DFT results

formula & case & theory & remark & result \\
\hline
gaseous SnH3(tBu)⁻ & doublet, anion of: (tert-butyl)trihydridotin & ωB97X-D3(BJ) & the ion is at best metastable & Hirshfeld charge on the Sn atom -0.06 e; least positive Hirshfeld charge on one lone H on the central Sn -0.20 e; most positive Hirshfeld charge on one lone H on the central Sn -0.17 e; Hirshfeld charge on the tert-butyl ligand -0.41 e; Hirshfeld spin population on the Sn atom 0.47; lowest Hirshfeld spin population on one lone H on the central Sn -0.01 \\
gaseous SnH3(NCO) & name: trihydrido(isocyanato)tin & ωB97X-D3(BJ) & - & Hirshfeld charge on the Sn atom 0.54 e; Hirshfeld charge on each H atom -0.07 e; Hirshfeld charge on the isocyanato ligand -0.33 e \\
gaseous SnF4(NMe3) & name: tetrafluoro(trimethylamine)tin & ωB97X-D3(BJ) & - & Hirshfeld charge on the Sn atom 0.79 e; least positive Hirshfeld charge on one F atom -0.29 e; most positive Hirshfeld charge on one F atom -0.28 e; Hirshfeld charge on the trimethylamine ligand 0.35 e \\
gaseous SnEtCl2⁺ & singlet, cation of: dichloro(ethyl)tin & ωB97X-D3(BJ) & - & Hirshfeld charge on the Sn atom 0.83 e; Hirshfeld charge on the ethyl ligand 0.22 e; Hirshfeld charge on each Cl atom -0.03 e \\
gaseous SnF4(PH3)⁻ & doublet, in loosely held pieces, anion of: tetrafluoro(phosphine)tin & ωB97X-D3(BJ) & - & Hirshfeld charge on the Sn atom 0.49 e; least positive Hirshfeld charge on one F atom -0.38 e; most positive Hirshfeld charge on one F atom -0.34 e; Hirshfeld spin population on the Sn atom 0.61; lowest Hirshfeld spin population on one F atom 0.04; highest Hirshfeld spin population on one F atom 0.15 \\
gaseous SnF⁺ & singlet, cation of: tin monofluoride & ωB97X-D3(BJ) & - & Hirshfeld charge on the Sn atom 1.22 e; Hirshfeld charge on the F atom -0.22 e \\
gaseous SnCl(OH)2⁻ & singlet, anion of: chlorodihydroxotin & ωB97X-D3(BJ) & - & Hirshfeld charge on the Sn atom 0.18 e; Hirshfeld charge on the Cl atom -0.45 e; least positive Hirshfeld charge on one hydroxo ligand -0.37 e; most positive Hirshfeld charge on one hydroxo ligand -0.36 e \\
gaseous SnF4(NCMe)⁻ & doublet, in loosely held pieces, anion of: (acetonitrile)tetrafluorotin & ωB97X-D3(BJ) & - & Hirshfeld charge on the Sn atom 0.51 e; least positive Hirshfeld charge on one F atom -0.37 e; most positive Hirshfeld charge on one F atom -0.34 e; Hirshfeld spin population on the Sn atom 0.61; lowest Hirshfeld spin population on one F atom 0.04; highest Hirshfeld spin population on one F atom 0.15 \\
gaseous SnH⁺ & singlet, cation of: tin monohydride & ωB97X-D3(BJ) & - & Hirshfeld charge on the Sn atom 1.06 e; Hirshfeld charge on the H atom -0.06 e \\
gaseous SnH3(iPr) & name: trihydrido(isopropyl)tin & ωB97X-D3(BJ) & - & Hirshfeld charge on the Sn atom 0.36 e; Hirshfeld charge on each lone H on the central Sn -0.10 e; Hirshfeld charge on the isopropyl ligand -0.07 e \\
gaseous SnCl3(O2CH)⁻ & doublet, anion of: trichloro(formato)tin & ωB97X-D3(BJ) & - & Hirshfeld charge on the Sn atom 0.41 e; least positive Hirshfeld charge on one Cl atom -0.35 e; most positive Hirshfeld charge on one Cl atom -0.32 e; Hirshfeld charge on the formato ligand -0.40 e; Hirshfeld spin population on the Sn atom 0.46; lowest Hirshfeld spin population on one Cl atom 0.08 \\
gaseous SnCpMe3 & name: (cyclopentadienyl)trimethyltin & ωB97X-D3(BJ) & - & Hirshfeld charge on the Sn atom 0.53 e; Hirshfeld charge on the cyclopentadienyl ligand -0.17 e; Hirshfeld charge on each methyl ligand -0.12 e \\
gaseous SnH2(NH2)2⁺ & doublet, cation of: diamidodihydridotin & ωB97X-D3(BJ) & - & Hirshfeld charge on the Sn atom 0.76 e; Hirshfeld charge on each lone H on the central Sn -0.01 e; Hirshfeld charge on each amido ligand 0.13 e; Hirshfeld spin population on the Sn atom 0.00; Hirshfeld spin population on each lone H on the central Sn 0; Hirshfeld spin population on each amido ligand 0.49 \\
gaseous SnMe(NH2)3⁻ & doublet, anion of: triamido(methyl)tin & ωB97X-D3(BJ) & the ion is at best metastable & Hirshfeld charge on the Sn atom 0.25 e; Hirshfeld charge on the methyl ligand -0.26 e; least positive Hirshfeld charge on one amido ligand -0.34 e; most positive Hirshfeld charge on one amido ligand -0.30 e; Hirshfeld spin population on the Sn atom 0.50; Hirshfeld spin population on the methyl ligand 0.07 \\
gaseous SnF4(AsH3) & name: (arsine)tetrafluorotin & ωB97X-D3(BJ) & - & Hirshfeld charge on the Sn atom 0.77 e; Hirshfeld charge on each F atom -0.28 e; Hirshfeld charge on the arsine ligand 0.35 e \\
gaseous SnHBr2⁺ & singlet, cation of: dibromohydridotin & ωB97X-D3(BJ) & - & Hirshfeld charge on the Sn atom 0.80 e; Hirshfeld charge on the H atom 0.04 e; Hirshfeld charge on each Br atom 0.08 e \\